compound & space group & method & result \\
\hline
Zr$_3$Ni$_2$AuZn$_3$ & #189 & DFT (r2SCAN) & mean Bader basin volume (Zr) 14.4 Å³; mean Bader basin volume (Ni) 18.0 Å³; mean Bader basin volume (Au) 22.2 Å³; mean Bader basin volume (Zn) 15.2 Å³ \\
Ho$_3$GaO$_6$ & #36 & r²SCAN shifted to the HSE06 gap & refractive index at long wavelengths 1.91; electronic permittivity 3.65; refractive index at 589 nm 1.94; birefringence at long wavelengths 0.032; birefringence at 589 nm 0.034; Abbe number 48 \\
CaV3(P2O7)2 & P21/c & r²SCAN+U & electrons per atom (filled shells, V 3d) 3.5; band centre from the valence band top (filled shells, V 3d) -0.86 eV; electrons per atom (filled shells, P 3p) 1.0; band centre from the valence band top (filled shells, P 3p) -7.98 eV; electrons per atom (filled shells, O 2p) 4.9; band centre from the valence band top (filled shells, O 2p) -5.84 eV \\
C10H6Cl2N2S2 & P-1 & r²SCAN with spin–orbit coupling & valence spin splitting 0.00 meV; valence spin splitting coefficient α 0.00 eV Å; conduction spin splitting 0.00 meV; conduction spin splitting coefficient α 0.00 eV Å \\
Rh6PdPt & C2/m & DFT (r2SCAN) & volume 14.1 Å³/atom \\
YMgFe$_4$ & #216 & DFT (r2SCAN) & interband ε2 (0.5 eV) 81; interband ε2 (0.75 eV) 57; interband ε2 (1 eV) 53; interband ε2 (1.25 eV) 32; interband ε2 (1.5 eV) 21; interband ε2 (2 eV) 17 \\
HfNb2Ga4 & I4/mmm & DFT (r2SCAN) & plasma frequency 2.71 eV; rms Fermi velocity 4.58 ×10⁵ m/s; resistivity times mean free path 33.0 ×10⁻¹⁶ Ω m²; lowest plasma frequency 2.67 eV; highest plasma frequency 2.73 eV; resistivity times mean free path along best axis 32.5 ×10⁻¹⁶ Ω m² \\
CaSnS3 & Pnma & DFT (r2SCAN) & elastic constant (C11) 59.1 GPa; elastic constant (C12) 33.5 GPa; elastic constant (C13) 50.1 GPa; elastic constant (C22) 123 GPa; elastic constant (C23) 34.6 GPa; elastic constant (C33) 98.6 GPa \\